Within HSE06 fit to orders, orthorhombic holmium manganite (transition: Curie) is found to have a Curie–Weiss temperature ΘCW from a spin-model fit to HSE06 energies of magnetic orders of 23 K. Experimentally, HoMnO3 (Pnma) has a Curie-Weiss temperature of -23 K (orthorhombic, magnetic susceptibility).